Calculated properties

Q: What does WC give for hexagonal V4SnC2Se (space group P-6m2) (remark: doubtful: it includes the strain energy of another functional's geometry)?
A: The enthalpy of formation is -0.52 eV/atom.